First-principles data

With v2-sregTM, we obtain for a (110) slab of platinum gallium germanide (PtGaGe) in F$\bar{4}$3m (6.3 Å slab) a calculated bandgap energy of 0.0 eV.
With HSE06, we obtain for intermetallic Ru$_5$Ni$_3$ in P3m1 a calculated bandgap energy of 0.0 eV.
Calculations on a (101) film of intermetallic Mg$_4$GaSn (thickness ≈ 11 Å, indexed as {111} in the underlying cubic cell) with r2SCAN yield a calculated bandgap energy of 0.0 eV.
Calculations on a sheet of Tl2O2ClBr in Pmm2 (1 layer) with HSE06+D3 yield a calculated bandgap energy of 2.1 eV.
Calculations on C2N2H5Cl in Cmc21 with TASK yield a calculated bandgap energy of 6.2 eV.
With HSE06, we obtain for a (110) slab of hafnium tantalum carbide (HfTa$_4$C$_5$) in I4/m (10.0 Å slab) a calculated bandgap energy of 0.0 eV.
With LDA, we obtain for a sheet of tin zirconium oxide (SnZrO$_3$) in R$\bar{3}$ (thickness of 3 layers) a calculated bandgap energy of 2.1 eV.
With mBEEF, we obtain for a (001) film of calcium magnesium fluoride (CaMgF$_4$) (around 8 Å in thickness, indices relative to the ordered structure's axes) a calculated bandgap energy of 6.8 eV.
Calculations on a (100) slab of GaB$_2$As$_2$Sb in Imm2 (3.5 Å slab) with HSE06 yield a calculated bandgap energy of 1.8 eV.
With HSE12s+SOC, we obtain for In2Ga2AlAs5 in I-4m2 a calculated bandgap energy of 1.1 eV.
With HSE06, we obtain for a (001) film of AuBi (about 12 Å thick, with Ag for the outermost Au) a calculated bandgap energy of 0.0 eV.
With mBJ, we obtain for PbMgAsO$_4$F in C2/c a calculated bandgap energy of 5.0 eV.
Calculations on the (100) surface of TaV4Ga3 in Immm (8.5 Å film) with HISS yield a calculated bandgap energy of 0.0 eV.
Calculations on a (100) slab of barium oxide (Ba$_2$O) in P4/nmm (10.1 Å slab) with MS-PBEl yield a calculated bandgap energy of 0.0 eV.
With BEEF-vdW, we obtain for Ni2GaP in P21/c a calculated bandgap energy of 0.0 eV.
With HISS, we obtain for NaLi$_2$AsO$_4$ in Pmn2$_1$ a calculated bandgap energy of 7.2 eV.
Calculations on a (0001) film of Ta2WCo9 (about 12 Å thick ({111} on the underlying cubic axes), with Ir for the outermost Co) with HSE06 yield a calculated bandgap energy of 0.0 eV.
Calculations on the (110) surface of Mg4Ag5Sn in P4/mmm (4.8 Å film) with PBEsol yield a calculated bandgap energy of 0.0 eV.
Calculations on the (100) surface of ScRhPtIn in I-4m2 (10.7 Å film) with optB88-vdW yield a calculated bandgap energy of 0.0 eV.
Calculations on a (100) slab of HgZn$_4$S$_3$Se$_2$ in Imm2 (3.9 Å slab) with HISS yield a calculated bandgap energy of 3.3 eV.
Calculations on a (100) slab of intermetallic NbAu in Cmme (3.6 Å slab) with HSE06 yield a calculated bandgap energy of 0.0 eV.
With HSE06, we obtain for a (11$\bar{2}$0) slab of Hg$_2$Zn$_2$S$_3$Te in P3m1 (6.1 Å slab) a calculated bandgap energy of 2.2 eV.
With PBEsol, we obtain for intermetallic V$_5$MnFe$_4$ in P4/mmm a calculated bandgap energy of 0.0 eV.
Calculations on intermetallic HfIr$_2$Zn in Fm$\bar{3}$m with HSE06 yield a calculated bandgap energy of 0.0 eV.
Calculations on scandium cobalt tin germanide (ScCo$_4$Sn$_2$Ge$_4$) in I$\bar{4}$2m with r2SCAN+rVV10 yield a calculated bandgap energy of 0.0 eV.
Calculations on intermetallic Cu$_6$AuSn in P$\bar{6}$m2 with PBEsol yield a calculated bandgap energy of 0.0 eV.
Calculations on the (100) surface of Rb2NiSb2 in Cmcm (14.7 Å film) with HISS+SOC yield a calculated bandgap energy of 1.2 eV.
Calculations on a (0001) film of intermetallic Ni$_2$Sn$_3$ (t ≈ 11 Å, outermost Ni atoms replaced with Co) with HSE06 yield a calculated bandgap energy of 0.0 eV.
With HSE06, we obtain for a (110) slab of barium zinc germanide (Ba$_3$Zn$_4$Ge$_2$) in C2/m (16.5 Å slab) a calculated bandgap energy of 0.0 eV.
Calculations on a (100) film of intermetallic CaMgGa$_2$Al (thickness ≈ 11 Å) with HISS yield a calculated bandgap energy of 0.0 eV.
Calculations on a (001) slab of sodium calcium tantalum oxide (Na$_3$Ca$_2$TaO$_6$) in Fddd (4.9 Å slab) with PBEsol yield a calculated bandgap energy of 2.3 eV.
Calculations on a (11$\bar{2}$0) slab of strontium manganese fluoride (SrMnF$_6$) in R$\bar{3}$m (10.7 Å slab) with HISS yield a calculated bandgap energy of 6.0 eV.